First-principles data

Calculations on the gas-phase dissociation Nb(NtBu)Br3⁺ → NbBr3 + NtBu⁺ (rearranged) with ωB97M-V//ωB97X-D3(BJ) (remark: not checked against measurements; the double hybrid and the other functionals disagree) yield a fragmentation energy at 0 K of 2.21 eV. Calculations on gaseous V(OMe)4 (name: tetramethoxovanadium) with ωB97M-V//ωB97X-D3(BJ) (remark: not checked against measurements) yield a VIE of 7.79 eV, an adiabatic IP of 7.08 eV, a vertical first electron affinity of 0.46 eV, an AEA of 1.41 eV and an anion VDE of 2.17 eV. With HSE06 on r2SCAN geometries, we obtain for one extra Cu atom in porous carbon-doped silicon oxide (SiCOH) with two methyl groups for each three Si (q = +1, mean over supercells) (remark: not checked against measurements; the glass is a bond-switching model) a migration barrier over 10 Å from the lowest-energy site of 0.79 eV. Calculations on the gas-phase dissociative electron attachment e⁻ + TiF(NMe2) → Ti(NMe2) + F⁻ with PBE0-D3(BJ)//ωB97X-D3(BJ) (remark: not checked against measurements; a ground state's spin is unsure) yield a thermochemical threshold E_th(0 K) of 3.15 eV. Calculations on a neutral K atom interacting with a neutral Te atom in vacuum (lowest electronic state found, positive when Te carries the partial positive charge) with scalar-relativistic r2SCAN yield a dipole moment with the atoms 0.25 Å apart of 1.50 D, a dipole moment with the atoms 0.3 Å apart of 0.81 D, a dipole moment with the atoms 0.35 Å apart of 1.81 D, a dipole moment with the atoms 0.4 Å apart of -3.70 D, a dipole moment with the atoms 0.45 Å apart of -4.01 D and a dipole moment with the atoms 0.5 Å apart of -4.69 D. With binary-encounter-Bethe (BEB) theory on Hartree-Fock orbitals with an ωB97M-V threshold, we obtain for gaseous SnHCl2 (name: dichlorohydridotin) a σ_max (total electron-impact ionization) of 10.4 Å². Calculations on CH3CHCHC adsorbed on Si-terminated ZrSi2(021) (axes c < a < b) with rev-vdW-DF2 (remark: this method missed its lab check) yield an E_form using CH4 gas and H2 gas as references of 3.35 eV. Calculations on gaseous NbO2F (name: fluorodioxoniobium) with binary-encounter-Bethe (BEB) theory on Hartree-Fock orbitals with an ωB97M-V threshold (remark: not checked against measurements; Hartree-Fock's electronic state may differ from DFT's) yield a total electron-impact ionization cross section at 12 eV of 0.0554 Å², a total electron-impact ionization cross section at 15 eV of 0.427 Å², a total electron-impact ionization cross section at 20 eV of 1.77 Å², a total electron-impact ionization cross section at 30 eV of 4.05 Å², a total electron-impact ionization cross section at 50 eV of 6.26 Å² and a total electron-impact ionization cross section at 70 eV of 7.15 Å². Calculations on an ordered monolayer of the phosphonic acid C10H6F17O3P (R-PO(OH)2 → RPO3H* + H*, R = 1H,1H,2H,2H-perfluorodecyl, H* on a surface anion) on bare (111)-oriented Cu2O surface (coverage 1.61 molecules nm⁻², 1 per surface cell) with optB88-vdW on rev-vdW-DF2 geometries (remark: this kind of calculation missed its lab check; such changes were mostly too negative; a non-stoichiometric surface may be more stable; protons moved, so the layer isn't quite the equation's product; includes a rearrangement of the surface) yield a work function shift ΔΦ on coating (vacuum-level step, excluding band bending) of -1.18 eV. With r2SCAN, we obtain for a Zn atom (bonded to 4 O; 3.40 Å from the defect) at interstitial H (charge -1; as a hydroxyl; nearest metals Zn at 2.4 Å, Zn at 2.4 Å, In at 2.5 Å, In at 2.6 Å and Zn at 3.4 Å) in amorphous In-Zn oxide (In:Zn = 1:3) (remark: not checked against measurements; a learned potential made the glass; it may ionize in a larger cell; metals trap two of the electrons, and in HSE06 such forms are almost never as stable as charge +1; without the cell's charged background, about 0.2 eV higher per unit of positive charge; with the core hole its sign may differ) a Zn 1s binding energy shift without final-state effects, relative to the Zn average in the defect-free film of -0.41 eV and a Zn 1s binding energy shift without final-state effects, relative to the same atom in the absence of the defect of -0.03 eV. Calculations on the reaction Cu(hfac)2* → Cu(CF3C(O)CC(CF3)O)(hfac)* + H* on Al-terminated θ-CuAl2(001) precovered with 3.8 C2H5 per nm² (1.83 nm² cell, hfac: hexafluoroacetylacetonate) with harmonic transition-state theory on rev-vdW-DF2 (remark: this method missed its lab check on clean surfaces' barriers; the barrier may be too high, as the path starts above the reactants' lowest state; the layer rearranges into a higher form than its reference, and a lower one may exist; may be too fast, as any rise to the separated fragments isn't counted) yield a decadic logarithm of the reactive sticking coefficient at 300 °C in the absence of blocking by the layer of 0.0. Calculations on CH3N(CH2)NH2(ads) → CH3N(CH)NH2(ads) + H(ads) on the Co(0001) surface with r2SCAN+rVV10//rev-vdW-DF2 (remark: the same calculation in rev-vdW-DF2 missed its lab check) yield an activation energy from the adsorbed reactant of 0.59 eV.